At the r²SCAN on r²SCAN+rVV10 geometries level, a surface O atom (bonded to Si, and to Al of the adsorbate; 0.3 Å below the adsorbate-free surface's top heavy atom) beside the adsorbed product of the step O-AlMe(OiPr)* + H → O-AlMe(OCMe2)* + H2 (earlier: AlMe2(OiPr) monomer binds at O-H and loses Me as CH4) on hydroxylated α-cristobalite SiO2(101) (single silanols, 4.9 OH/nm²) (surface coverage 0.61 nm⁻²) (remark: the product may have lower forms) shows a Bader charge of O (ground state) of -1.62 e and a Bader charge of O (with the core hole, counting its charge) of -0.89 e.